crystal & space group & system & method & remark & result \\
\hline
tetragonal Ag1 Al2 Au1 S4 & #82 & - & HSE06 hybrid DFT & - & E$_f$ -0.8 eV per atom \\
tetragonal Mo1 Ru2 & #139 & - & TASK & - & DOS near E$_F$ (about ±0.2 eV) 1.179 states/eV per atom; mean magnitude of the group velocity on the Fermi surface 4.626 10⁵ m/s \\
monoclinic P1 Ru1 Se1 & #14 & 3 GPa & DFT (PBEsol) & - & calculated band gap E$_g$ 0.3 eV \\
orthorhombic ordered Sr$_{0.5}$Ca$_{0.5}$ZrO$_3$ & #44 & - & DFT-LDA & - & mean atomic volume 13 A^3/atom \\
tetragonal O1 Sr2 Te1 & #129 & using the Ba$_2$OTe cell parameters & GW (G₀W₀@HSE06) & - & calculated band gap E$_g$ 3.6 eV \\
rhombohedral Al4 Bi1 Ga3 P6 & #160 & - & HSE06 hybrid DFT & - & calculated band gap E$_g$ 0.0 eV \\
rhombohedral Al2 As4 Ga5 Sb3 & #160 & (10$\bar{1}$0) biaxial strain, ε$_∥$ = -1.5%, ε$_⊥$ = 0 & r2SCAN meta-GGA & - & E$_{strained}$ − E$_{unstrained}$ 5.729 meV per atom; average in-plane stress (σ$_{xx}$ + σ$_{yy}$)/2 (tensile > 0) -2.502 GPa \\
orthorhombic Bi1 K2 Li1 & #63 & - & MS0 & - & average electron effective mass 0.13 m0 \\
V2SiMoC4 & P3m1 & - & HSE06 hybrid DFT & - & mean atomic volume 11 A^3/atom \\
tetragonal Cu1 Hf5 & #123 & - & DFT (PBEsol) & without LO-TO splitting & ω$_{max}$(Γ) 152 1/cm \\
In4Se5S & Cm & - & rVV10 & doubtful: the gap is so narrow that the bands may be inverted & average electron effective mass 0.08 m0 \\
trigonal Mg1 Se1 Te2 Zn2 & #156 & uniaxial [0001] strain of +3.6% & PET-OMAD-S (machine-learned potential) & - & mean atomic volume 28 A^3/atom \\